Computed values

Task: estimate the DFT-PBEsol result for Y$_{2}$VCo$_{2}$ in Immm.
Answer: density of states within about 0.2 eV of the Fermi level 1.126 states/eV per atom

Task: estimate the DFT-PBEsol result for AgAl$_{2}$Se$_{4}$ in P$\bar{4}$2m (at the lattice parameters of AgAl$_{2}$Te$_{4}$).
Answer: density of states within about 0.2 eV of the Fermi level 0.827 states/eV per atom, shear modulus (Hill average) 12.12 GPa, Young's modulus (Hill average) 27.80 GPa, elastic constant C11 28.10 GPa, elastic constant C12 10.33 GPa and elastic constant C13 5.04 GPa

Q: What does DFT-r2SCAN give for TiRh$_{4}$Al$_{5}$ in P4/mmm (biaxial ε$_{∥}$ = -0.75%, (001) plane)?
A: The density of states within about 0.2 eV of the Fermi level is 0.321 states/eV per atom, the energy relative to the unstrained cell is 1.345 meV/atom and the mean in-plane stress, positive in tension is -2.000 GPa.

Task: estimate the r2SCAN+SOC result for CaLaSn$_{4}$ in F$\bar{4}$3m (remark: doubtful).
Answer: density of states within about 0.2 eV of the Fermi level 0.647 states/eV per atom

Task: estimate the DFT (LDA) result for D019 MoCo$_{3}$ in P6$_{3}$/mmc (biaxial ε$_{∥}$ = +0.5%, (0001) plane).
Answer: density of states within about 0.2 eV of the Fermi level 1.045 states/eV per atom, spin polarisation near the Fermi level 0.05 % and largest spin moment on one atom 0.028 μB

Task: estimate the DFT-r2SCAN result for Zr$_{5}$Cu$_{3}$ in P4/mmm (biaxial ε$_{∥}$ = +0.5%, (001) plane).
Answer: density of states within about 0.2 eV of the Fermi level 0.810 states/eV per atom, energy relative to the unstrained cell 0.419 meV/atom and mean in-plane stress, positive in tension 0.634 GPa

Task: estimate the PBEsol+SOC result for Ti3MoSi4 in Pmmm.
Answer: density of states within about 0.2 eV of the Fermi level 0.628 states/eV per atom

Task: estimate the DFT-PBEsol result for TaMnPd$_{6}$ in P4/mmm (under 5 GPa pressure).
Answer: density of states within about 0.2 eV of the Fermi level 0.321 states/eV per atom, spin polarisation near the Fermi level 29.49 %, largest spin moment on one atom 3.912 μB, magnetocrystalline anisotropy (positive for an easy axis) 0.002 meV/atom, magnetocrystalline anisotropy per volume (positive for an easy axis) 0.022 MJ/m³ and orbital moment of the most magnetic element 0.019 μB

Task: estimate the HSEsol result for Cr$_{3}$Co in Pm$\bar{3}$n (-0.8% strain applied along the [001] axis).
Answer: density of states within about 0.2 eV of the Fermi level 0.384 states/eV per atom, spin polarisation near the Fermi level 41.54 % and largest spin moment on one atom 1.892 μB

Task: estimate the OFR2 result for Rh$_{2}$Al$_{3}$ in P$\bar{3}$m1.
Answer: density of states within about 0.2 eV of the Fermi level 0.577 states/eV per atom

Q: What does DFT-PBEsol give for Ru in Fm$\bar{3}$m?
A: The density of states within about 0.2 eV of the Fermi level is 1.049 states/eV per atom and the mean Fermi velocity is 6.931 10⁵ m/s.

Task: estimate the DFT-r2SCAN result for Ti$_{5}$WRe$_{4}$ in P4/mmm (under 4 GPa pressure).
Answer: density of states within about 0.2 eV of the Fermi level 0.953 states/eV per atom, shear modulus (Hill average) 65.82 GPa, Young's modulus (Hill average) 181.2 GPa, elastic constant C11 353.8 GPa, elastic constant C12 193.9 GPa and elastic constant C13 197.3 GPa